DFT results

vdW-DF3-opt1 gives SnS3 [#123] (remark: doubtful) a density of states within about 0.2 eV of the Fermi level of 0.607 states/eV per atom and a mean Fermi velocity of 7.548 10⁵ m/s.
DFT (PBEsol) gives Pd5Cd [#123] a density of states within about 0.2 eV of the Fermi level of 1.459 states/eV per atom, a shear modulus (Hill average) of 45.15 GPa, a Young's modulus (Hill average) of 124.9 GPa, an elastic constant C11 of 241.8 GPa, an elastic constant C12 of 116.3 GPa and an elastic constant C13 of 171.8 GPa.
TM predicts that V4Mo [#166] (external pressure of 12 GPa) has a density of states within about 0.2 eV of the Fermi level of 1.333 states/eV per atom.
DFT (r2SCAN) predicts that WRuIr2 [#63] has a density of states within about 0.2 eV of the Fermi level of 0.386 states/eV per atom, a shear modulus (Hill average) of 223.6 GPa, a Young's modulus (Hill average) of 558.4 GPa, a Poisson's ratio (Hill average) of 0.249, a longitudinal speed of sound in a polycrystal of 5.860 km/s and a transverse speed of sound in a polycrystal of 3.389 km/s.
optB86b-vdW predicts that W3VCN [#44] ((010) in-plane biaxial strain of +3%, no out-of-plane cell relaxation) has a density of states within about 0.2 eV of the Fermi level of 0.446 states/eV per atom.
r2SCAN+rVV10 gives Nb4Pt [Fmmm] (on the lattice of Nb4Ni) a density of states within about 0.2 eV of the Fermi level of 0.937 states/eV per atom.
OFR2 gives MgZrPdAl [F-43m] a density of states within about 0.2 eV of the Fermi level of 0.438 states/eV per atom and a mean Fermi velocity of 5.051 10⁵ m/s.
DFT (r2SCAN) predicts that Ga4AlN4Sb [R3m] has a density of states within about 0.2 eV of the Fermi level of 0.108 states/eV per atom.
SCAN+rVV10 gives MgCuZn [I4mm] a density of states within about 0.2 eV of the Fermi level of 0.230 states/eV per atom and a mean Fermi velocity of 11.77 10⁵ m/s.
DFT (LDA) predicts that AuRhIn2 [#123] has a density of states within about 0.2 eV of the Fermi level of 0.470 states/eV per atom and a mean Fermi velocity of 6.482 10⁵ m/s.
hybrid DFT (HSE06) predicts that Ca2BiSb2 [#71] (+2.4% (100) biaxial strain) has a density of states within about 0.2 eV of the Fermi level of 0.347 states/eV per atom, an energy relative to the unstrained cell of 6.678 meV/atom and a mean in-plane stress, positive in tension of 1.267 GPa.
BLYP predicts that PdIn2 [#140] (remark: doubtful) has a density of states within about 0.2 eV of the Fermi level of 0.433 states/eV per atom.
DFT (PBEsol) predicts that Hf2MoAu [#123] has a density of states within about 0.2 eV of the Fermi level of 0.751 states/eV per atom and a mean Fermi velocity of 4.243 10⁵ m/s.
TASK predicts that L11 PtPd has a density of states within about 0.2 eV of the Fermi level of 1.785 states/eV per atom and a mean Fermi velocity of 3.600 10⁵ m/s.
DFT (r2SCAN) gives TiRhAl2 [#139] (external pressure of 4.5 GPa) a density of states within about 0.2 eV of the Fermi level of 0.720 states/eV per atom, a mean Fermi velocity of 2.569 10⁵ m/s, a spin polarisation near the Fermi level of 80.78 % and a largest spin moment on one atom of 1.021 μB.
DFT (r2SCAN) predicts that InGa3P2Sb2 [#156] (using the InAl3P2Sb2 cell parameters) has a density of states within about 0.2 eV of the Fermi level of 0.031 states/eV per atom.
DFT (r2SCAN) gives HfTiMo2 [#123] a density of states within about 0.2 eV of the Fermi level of 1.581 states/eV per atom, a mean Fermi velocity of 3.832 10⁵ m/s, a Drude plasma energy (mean over directions) of 7.043 eV, a Drude plasma energy (in the basal plane) of 7.001 eV, a Drude plasma energy (along c) of 7.124 eV and a resistivity times mean free path, ρλ (mean over directions) of 4.979 10⁻¹⁶ Ω m².
DFT (r2SCAN) gives Zr2Cd [#194] (using the Zr2In cell parameters) a density of states within about 0.2 eV of the Fermi level of 1.464 states/eV per atom, a Drude plasma energy (mean over directions) of 3.349 eV, a Drude plasma energy (in the basal plane) of 2.803 eV, a Drude plasma energy (along c) of 4.235 eV, a resistivity times mean free path, ρλ (mean over directions) of 12.10 10⁻¹⁶ Ω m² and a resistivity times mean free path, ρλ (in the basal plane) of 16.39 10⁻¹⁶ Ω m².
GFN1-xTB (tight binding) gives Si2CGe [#31] (+2.4% [010] uniaxial strain) a density of states within about 0.2 eV of the Fermi level of 0.105 states/eV per atom, an energy relative to the unstrained cell of 5.693 meV/atom and a uniaxial stress, positive in tension of 4.394 GPa.
hybrid DFT (HSE06) predicts that TaMo2SiC4 [#156] has a density of states within about 0.2 eV of the Fermi level of 0.211 states/eV per atom.
hybrid DFT (HSE06) gives Mg2PdAl [#194] a density of states within about 0.2 eV of the Fermi level of 0.248 states/eV per atom.
DFT (LDA) gives BiSbAs2 [#160] (-1% [1-100] uniaxial strain) a density of states within about 0.2 eV of the Fermi level of 0.220 states/eV per atom, an energy relative to the unstrained cell of 0.650 meV/atom and a uniaxial stress, positive in tension of -0.769 GPa.
r2SCAN+rVV10 gives PtGe [#129] a density of states within about 0.2 eV of the Fermi level of 0.140 states/eV per atom.
DFT (PBEsol) gives TaNbCo [Fmmm] a density of states within about 0.2 eV of the Fermi level of 0.859 states/eV per atom, a shear modulus (Hill average) of 77.52 GPa, a Young's modulus (Hill average) of 208.9 GPa, a Drude plasma energy (mean over directions) of 3.655 eV, a resistivity times mean free path, ρλ (mean over directions) of 12.61 10⁻¹⁶ Ω m² and a Poisson's ratio (Hill average) of 0.347.
DFT (r2SCAN) predicts that Zn4SSe2Te [#160] has a density of states within about 0.2 eV of the Fermi level of 0.160 states/eV per atom.
LAK gives epsilon-Ag3Sn [#59] (-1% (001) biaxial strain) a density of states within about 0.2 eV of the Fermi level of 0.256 states/eV per atom.
DFT (LDA) gives Sc2SeS [#160] a density of states within about 0.2 eV of the Fermi level of 0.479 states/eV per atom and a mean Fermi velocity of 3.034 10⁵ m/s.
WC gives La2SbTe [#123] a density of states within about 0.2 eV of the Fermi level of 0.435 states/eV per atom and a mean Fermi velocity of 6.201 10⁵ m/s.
hybrid DFT (HSE06) gives TaNbWMo [I4/mmm] (-1.5% biaxial strain in the (001) plane, other dimensions held) a density of states within about 0.2 eV of the Fermi level of 0.541 states/eV per atom, an energy relative to the unstrained cell of 13.42 meV/atom and a mean in-plane stress, positive in tension of -9.294 GPa.
DFT (r2SCAN) predicts that BaCaN4 [#5] (-3% (001) biaxial strain) has a density of states within about 0.2 eV of the Fermi level of 0.454 states/eV per atom, an energy relative to the unstrained cell of 8.600 meV/atom and a mean in-plane stress, positive in tension of -2.963 GPa.
r2SCAN+SOC gives BaCu3 [#166] (using the BaPt3 cell parameters) a density of states within about 0.2 eV of the Fermi level of 0.447 states/eV per atom.
DFT (PBEsol) gives Ba2LaZrO6 [C2/m] (-1.6% uniaxial strain along [010]) a density of states within about 0.2 eV of the Fermi level of 0.951 states/eV per atom, an energy relative to the unstrained cell of 1.628 meV/atom and a uniaxial stress, positive in tension of -2.069 GPa.